## ZrO$_2$(001) (monoclinic, hydroxylated, bridging OH at 7.5 nm⁻²), O atom (in C4H13HfN2O; bonded to H and Hf, and to Zr of the surface) of the adsorbed product of the step O-Hf(NMe2)3* + H2O → O-Hf(NMe2)2(OH)* + HNMe2 (earlier: Hf(NMe2)4 binds at O-H and loses NMe2 as HNMe2), at a coverage of 0.93/nm²
PBEsol ΔSCF on r²SCAN+rVV10 geometries results
remark: its lab check passed, but had no case like this; the product may have lower forms
E$_B$(O 1s) (adsorbate-free surface E$_{vac}$ = 0, calibrated to one experimental line): 536.71 eV
ΔBE(O 1s) vs. the substrate peak: 1.58 eV

## amorphous HfO$_2$ surface at a coverage of 6.7 F atoms per nm², surface O atom (bonded to O and 3 Hf; 3.6 Å below the adsorbate-free surface's top heavy atom; one of 2 alike) beside reacted XeF2 (split into Xe (with no bond to the surface) and 2 × F (on Hf)), at a coverage of 0.84/nm²
PBEsol ΔSCF on r²SCAN+rVV10 geometries results
remark: its lab check passed, but had no case like this; one small patch, and a learned potential made the glass; the surface is metastable, as it has a lower form; other products may be lower; less sure, as electrons probably drifted into a level that the hole pulls down
E$_B$(O 1s) (adsorbate-free surface E$_{vac}$ = 0, calibrated to one experimental line): 538.60 eV
ΔBE(O 1s) vs. the substrate peak: 2.82 eV

## ZnO(0001) (wurtzite, hydroxylated, 5.6 bridging OH/nm²), surface O atom (bonded to H and 2 Zn; 0.2 Å above the adsorbate-free surface's top heavy atom; one of 2 alike) beside the adsorbed product of the step O-H* + AlMe2(OiPr) → O-AlMe(OiPr)* + CH4, at a coverage of 0.92/nm²
PBEsol ΔSCF on r²SCAN+rVV10 geometries results
remark: its lab check passed, but had no case like this; the slab has an unscreened polarization field; the slab's own field lowers the top's lines by roughly 0.2 eV against the substrate's; the product may have lower forms
E$_B$(O 1s) (adsorbate-free surface E$_{vac}$ = 0, calibrated to one experimental line): 534.32 eV
ΔBE(O 1s) vs. the substrate peak: 0.80 eV

## low-cristobalite SiO$_2$ (101) facet terminated by single silanols at 4.9/nm², surface O atom (bonded to Si, and to W of the adsorbate; 0.4 Å below the adsorbate-free surface's top heavy atom) beside the adsorbed product of the step O-WCl3(OH)* + H2O → O-WCl2(OH)2* + HCl (earlier: WCl5 binds at O-H and loses Cl as HCl, then H2O replaces the grafted group's Cl with OH, releasing HCl), at a coverage of 0.61/nm²
r²SCAN ΔSCF on r²SCAN+rVV10 geometries results
remark: its lab check passed, but had no case like this; the product may have lower forms
E$_B$(O 1s) (adsorbate-free surface E$_{vac}$ = 0, calibrated to one experimental line): 537.52 eV
ΔBE(O 1s) vs. the substrate peak: -0.45 eV
initial-state O 1s chemical shift referenced to the substrate signal: 0.47 eV
ΔBE_final(O 1s) vs. substrate peak: -0.92 eV

## TiO$_2$(110) (rutile, clean surface), O atom (in CH3O; bonded to C, and to Ti of the surface) of the adsorbed product of the step MeOH → OMe* + H* (MeOH dissociates at a bond to H), at a coverage of 0.87/nm²
r²SCAN ΔSCF on r²SCAN+rVV10 geometries results
remark: the product may have lower forms
E$_B$(O 1s) (adsorbate-free surface E$_{vac}$ = 0, calibrated to one experimental line): 537.01 eV
ΔBE(O 1s) vs. the substrate peak: 0.95 eV
initial-state O 1s chemical shift referenced to the substrate signal: 0.18 eV
ΔBE_final(O 1s) vs. substrate peak: 0.77 eV

## clean α-Al$_2$O$_3$(0001), surface O atom (bonded to 2 Al, and to Si of the adsorbate; 0.1 Å above the adsorbate-free surface's top heavy atom) beside reacted SiMe2Cl2 (split into C2H6ClSi (on O) and Cl (on Al)), at a coverage of 0.73/nm²
r²SCAN ΔSCF on r²SCAN+rVV10 geometries results
remark: its lab check passed, but had no case like this; other products may be lower
E$_B$(O 1s) (adsorbate-free surface E$_{vac}$ = 0, calibrated to one experimental line): 536.99 eV
ΔBE(O 1s) vs. the substrate peak: 1.65 eV
initial-state O 1s chemical shift referenced to the substrate signal: 1.50 eV
ΔBE_final(O 1s) vs. substrate peak: 0.15 eV

## bare (010)-oriented β-Ga$_2$O$_3$ surface, surface O atom (bonded to 3 Ga, and to Al of the adsorbate; 0.1 Å above the adsorbate-free surface's top heavy atom) beside reacted AlMe2(OiPr) (split into C4H10AlO (on Ga and O) and CH3 (on Ga)), at a coverage of 0.73/nm²
HSE06 ΔSCF on r²SCAN+rVV10 geometries results
remark: its lab check passed, but had no case like this; the surface is metastable, as it has a lower form; other products may be lower
E$_B$(O 1s) (adsorbate-free surface E$_{vac}$ = 0, calibrated to one experimental line): 536.35 eV
ΔBE(O 1s) vs. the substrate peak: 0.06 eV

## Ru(0001) with one hcp-bound O atom per four top-layer Ru atoms (2×2 periodicity), O atom (bonded to W, and to Ru of the surface) of intact adsorbed WOCl4, at a coverage of 0.99/nm²
r²SCAN ΔSCF on r²SCAN+rVV10 geometries results
remark: its lab check passed, but had no case like this; at best metastable, as a reacted form is lower
binding energy of the O 1s photoemission line (zero at the Fermi level, calibrated using one measured line): 530.46 eV

## am-InGaZnO$_4$ with a surface OH concentration of 6.9 per nm², O atom (in C5H8InO3; bonded to H and In, and to In of the surface; donating an H bond to O) of the adsorbed product of the step O-In(acac)2* + H2O → O-In(OH)(acac)* + Hacac (earlier: In(acac)3 binds at O-H and loses acac as Hacac), at a coverage of 0.86/nm²
r²SCAN ΔSCF on r²SCAN+rVV10 geometries results
remark: its lab check passed, but had no case like this; one small patch, and a learned potential made the glass; the surface is metastable, as it has a lower form; the product may have lower forms
E$_B$(O 1s) (adsorbate-free surface E$_{vac}$ = 0, calibrated to one experimental line): 535.53 eV
ΔBE(O 1s) vs. the substrate peak: 0.99 eV
initial-state O 1s chemical shift referenced to the substrate signal: -0.12 eV
ΔBE_final(O 1s) vs. substrate peak: 1.11 eV

## clean Cu(111), O atom (bonded to C and Si, and to Cu of the surface; one of 2 alike) of intact adsorbed SiMe(OMe)3, at a coverage of 1.14/nm²
r²SCAN ΔSCF on r²SCAN+rVV10 geometries results
remark: its lab check passed, but had no case like this; the hole is probably overscreened in this small cell
binding energy of the O 1s photoemission line (zero at the Fermi level, calibrated using one measured line): 532.94 eV